{"compound": "Nb2BiS6", "space_group": "C2/m, monoclinic", "system": "-1.5% biaxial strain in the (001) plane", "method": "r²SCAN", "average volume per atom [Å³/atom]": 23.2}
{"compound": "BaOsFeO6", "space_group": "P-31m", "method": "PET-OMat-S (machine-learned potential)", "bulk modulus [GPa]": 65}
{"compound": "InGa3N3Sb", "space_group": "Cm, monoclinic", "system": "on the lattice of InAl3N3Sb", "method": "r²SCAN", "calculated band gap [eV]": 0.00}
{"compound": "SmFe2C2", "space_group": "I4/mmm, tetragonal", "method": "r²SCAN", "remark": "doubtful", "net spin moment [Bohr magnetons per atom]": 0.94}
{"compound": "CaCoRh4P2", "space_group": "Immm, orthorhombic", "method": "PET-OMat-S (machine-learned potential)", "average volume per atom [Å³/atom]": 14.9}
{"compound": "Hf2CoIn", "space_group": "P4/mmm, tetragonal", "system": "spins alternating (100) planes", "method": "HISS", "calculated band gap [eV]": 0.00}
{"compound": "Al5As4Sb", "space_group": "I-4, tetragonal", "system": "+1.5% uniaxial strain along [001]", "method": "vdW-DF2", "calculated band gap [eV]": 0.97}
{"compound": "thortveitite (scandium pyrosilicate)", "system": "at 10 GPa", "method": "HLE17", "reciprocal of the direction-averaged inverse hole effective mass [m₀]": 3.283}
{"compound": "GeBi2Te4", "space_group": "R-3m, rhombohedral", "method": "DFT-LDA", "calculated smallest valence-to-conduction band gap at the same k-point [eV]": 0.606, "observed": "band gap = 0.19 eV (trigonal)"}
{"compound": "C5H6O2", "space_group": "P21/c", "system": "at 3 GPa", "method": "B1WC", "calculated smallest valence-to-conduction band gap at the same k-point [eV]": 3.825}
{"compound": "SnGe5Se5Te", "space_group": "P2/m, monoclinic", "method": "AM05", "average volume per atom [Å³/atom]": 23.1}
{"compound": "SiGe", "space_group": "P-6m2, hexagonal", "system": "-1.5% biaxial strain in the (10-10) plane", "method": "r²SCAN", "calculated band gap [eV]": 0.46, "observed": "Si0.5Ge0.5 (alloy, amorphous): optical gap = 1.45 eV (film, hydrogenated a-Si,Ge:H, about 50 at.% Ge, glow discharge, Tauc plot)"}